DFT results

bare Mo(110), Co atom (bonded to 3 C and N, and to 3 Mo of the surface) of intact adsorbed Co(CO)3(NO), coverage 0.89 per nm² by RPBE ΔSCF on r²SCAN+rVV10 geometries (remark: its lab check passed, but had no case like this; its calibration, in a metal, may not carry over; less sure for a transition metal in a compound) -> Co 2p3/2 binding energy (referenced to the Fermi level, calibrated to one measured line) 779.26 eV
clean Co(0001), surface Co atom (bonded to 9 Co, and to F of the adsorbate; level with the adsorbate-free surface's top heavy atom; one of 6 alike) beside the adsorbed product of the step WF5* → WF4* + F* (earlier: WF6 dissociates at its bond to F), coverage 1.19 per nm² by r²SCAN ΔSCF on r²SCAN+rVV10 geometries (remark: its lab check passed, but had no case like this; its calibration, in a metal, may not carry over; the product may have lower forms; about the mean of a spin-split line) -> Co 2p3/2 binding energy (referenced to the Fermi level, calibrated to one measured line) 778.32 eV
clean Pt(111), Co atom (in C11H10Co2O5; bonded to 4 C, and to 2 Pt of the surface) of the adsorbed product of the step CCTBA → CO* + C11H10Co2O5* (CCTBA dissociates at its Co-C bond), coverage 0.94 per nm² by RPBE ΔSCF on r²SCAN+rVV10 geometries (remark: its lab check passed, but had no case like this; the program warned about the relaxation's electronic state; its calibration, in a metal, may not carry over; the product may have lower forms; less sure for a transition metal in a compound) -> Co 2p3/2 binding energy (referenced to the Fermi level, calibrated to one measured line) 778.91 eV